* W2Mo2SeTe7 (P3m1): vdW-DF2 harmonic average of the effective mass of holes over crystal directions 1.318 m_0